First-principles data

Formula, Space group, Case, Functional, Remark, Result
AuPd₃YB, "P6/mmm, hexagonal", -, HSE, -, density of states within about 0.4 eV of the Fermi level 0.309 states/eV per atom
AlCo₂Mo, "P4/mmm, tetragonal", "neutral carbon at an interstitial site, 32-atom cell", GGA-PBEsol, -, density of states within about 0.4 eV of the Fermi level 0.673 states/eV per atom
Al₂WTa₅C₄, "P3̄m1, trigonal", "neutral tungsten-on-tantalum antisite (site 3 of 3), 48-atom cell", r²SCAN, -, density of states within about 0.4 eV of the Fermi level 0.320 states/eV per atom
Al₃Ag₂La₂, "C2/m, monoclinic", "nickel replacing aluminum (5-fold site), 1 in 12", HSE12s, -, density of states within about 0.4 eV of the Fermi level 0.536 states/eV per atom
MoTaSi, "P6̄2m, hexagonal", "manganese replacing molybdenum, 1 in 9", r2SCAN-L, -, density of states within about 0.4 eV of the Fermi level 0.355 states/eV per atom
SnPdAg₄, "C2, monoclinic", -, GGA-PBEsol, -, density of states within about 0.4 eV of the Fermi level 0.288 states/eV per atom; highest zone-centre vibration of the computed cell 182.1 cm⁻¹
SrCa3Zn8, Cm, "neutral N interstitial, 36-atom cell", LDA, -, density of states within about 0.4 eV of the Fermi level 0.497 states/eV per atom
InBaP, "P4/nmm, tetragonal", "neutral indium-on-barium antisite, 24-atom cell", HSE, "doubtful: the average over energy may be far from the value at the Fermi level itself, and can even change the other way", density of states within about 0.4 eV of the Fermi level 0.218 states/eV per atom
ordered Sn₀.₂₅Ge₀.₃₁₂₅Si₀.₄₃₇₅, "Cm, monoclinic", "lead replacing silicon (site 1 of 7), 1 in 14", HSE12, -, density of states within about 0.4 eV of the Fermi level 0.024 states/eV per atom
ordered CaNi₂P₀.₅As₁.₅, "P4̄m2, tetragonal", -, r²SCAN, -, density of states within about 0.4 eV of the Fermi level 0.571 states/eV per atom
Al₂Cu₃Ti, "P6₃/mmc, hexagonal", -, r2SCAN+SOC, -, density of states within about 0.4 eV of the Fermi level 0.445 states/eV per atom
YCuSi, P4/nmm, "In substituting for Si, 1 in 8", r²SCAN, -, density of states within about 0.4 eV of the Fermi level 0.374 states/eV per atom